First-principles data

In<sub>2</sub>IrLa<sub>3</sub> in Cmmm by r2SCAN meta-GGA -> DOS(E<sub>F</sub>) (with SOC) 0.90 per eV per atom
AlAu<sub>4</sub>Ba<sub>2</sub>Ga<sub>3</sub> in P-4m2 by r2SCAN meta-GGA -> DOS(E<sub>F</sub>) (with SOC) 0.49 per eV per atom
AgLa<sub>2</sub>P<sub>3</sub>Pt<sub>4</sub> in P-4m2 by r2SCAN meta-GGA -> DOS(E<sub>F</sub>) (with SOC) 0.43 per eV per atom
BaPt<sub>2</sub>Zn<sub>2</sub> in I4/mmm by r2SCAN meta-GGA -> DOS(E<sub>F</sub>) (with SOC) 0.37 per eV per atom
BiGa<sub>5</sub>Zn in P4/mmm by r2SCAN meta-GGA -> DOS(E<sub>F</sub>) (with SOC) 0.38 per eV per atom
AmLa<sub>3</sub>Mn<sub>4</sub>O<sub>12</sub> in Pm by r2SCAN+U -> DOS(E<sub>F</sub>) (with SOC) 0.11 per eV per atom
Ba<sub>3</sub>Ga<sub>8</sub>Pt<sub>3</sub> in Immm by r2SCAN meta-GGA -> DOS(E<sub>F</sub>) (with SOC) 0.26 per eV per atom
Zr3Ir2Cu in Cmmm by r2SCAN meta-GGA -> DOS(E<sub>F</sub>) (with SOC) 0.62 per eV per atom, E<sub>coh</sub> (SOC) 6.22 eV atom⁻¹
half-Heusler AuMgSn by r2SCAN meta-GGA -> DOS(E<sub>F</sub>) (with SOC) 0.32 per eV per atom
AlGa<sub>10</sub>Hf<sub>4</sub>Zn in P4mm by r2SCAN meta-GGA -> DOS(E<sub>F</sub>) (with SOC) 0.22 per eV per atom
MgAg2Bi in P4/mmm by r2SCAN meta-GGA -> DOS(E<sub>F</sub>) (with SOC) 0.24 per eV per atom
TiNbGe2Sb2 in P4mm by r2SCAN meta-GGA -> DOS(E<sub>F</sub>) (with SOC) 0.33 per eV per atom
La<sub>3</sub>SbTe<sub>2</sub> in C2/c by r2SCAN+rVV10 -> DOS(E<sub>F</sub>) (with SOC) 0.52 per eV per atom
CaLa<sub>2</sub>NSb in P4/mmm by r2SCAN+rVV10 -> DOS(E<sub>F</sub>) (with SOC) 0.62 per eV per atom
BMgPt<sub>2</sub> in P6<sub>2</sub>22 by r2SCAN meta-GGA -> DOS(E<sub>F</sub>) (with SOC) 0.40 per eV per atom, E<sub>coh</sub> (SOC) 5.09 eV atom⁻¹
Cr<sub>2</sub>Hg<sub>2</sub>S<sub>6</sub>Ta in C2/m by r2SCAN+rVV10 -> DOS(E<sub>F</sub>) (with SOC) 0.38 per eV per atom
Al<sub>3</sub>Cu<sub>2</sub>HfNiY<sub>2</sub> in Amm2 by r2SCAN meta-GGA -> DOS(E<sub>F</sub>) (with SOC) 0.67 per eV per atom, E<sub>coh</sub> (SOC) 4.65 eV atom⁻¹
AsBiSb in Cm by r2SCAN+rVV10 -> DOS(E<sub>F</sub>) (with SOC) 0.08 per eV per atom
AgAuZn in Cm by r2SCAN meta-GGA -> DOS(E<sub>F</sub>) (with SOC) 0.28 per eV per atom
AuRh<sub>2</sub>Sn<sub>4</sub> in R-3m by r2SCAN meta-GGA -> DOS(E<sub>F</sub>) (with SOC) 0.38 per eV per atom
IrLaSn<sub>5</sub> in P4/mmm by r2SCAN meta-GGA -> DOS(E<sub>F</sub>) (with SOC) 0.49 per eV per atom
CdF<sub>6</sub>Fr<sub>2</sub>K in Fm-3m by r2SCAN meta-GGA -> DOS(E<sub>F</sub>) (with SOC) 0.79 per eV per atom
AgAuPd<sub>14</sub> in Amm2 by r2SCAN meta-GGA -> DOS(E<sub>F</sub>) (with SOC) 1.22 per eV per atom
CoGa<sub>3</sub>Hf<sub>4</sub> in Pmm2 by r2SCAN meta-GGA -> DOS(E<sub>F</sub>) (with SOC) 0.54 per eV per atom